Computed values

Task: estimate the PBE result for Ga₂AlB₃P₆ (P3m1) (remark: doubtful: it includes the strain energy of another functional's geometry).
Answer: ΔH_f 0.10 eV/atom

Q: What does r2SCAN give for TiTaSi₂ (Pmm2) (remark: doubtful: it includes the strain energy of another functional's geometry)?
A: The ΔH_f is -0.38 eV/atom.

Q: What does r2SCAN give for Li₂MnF₆ (P-3m1) (remark: doubtful: it includes the strain energy of another functional's geometry)?
A: The ΔH_f is -2.92 eV/atom.

Task: estimate the PBE+D3(BJ) result for Na₂BiSbO₆ (R3) (remark: doubtful: it includes the strain energy of another functional's geometry).
Answer: ΔH_f -1.38 eV/atom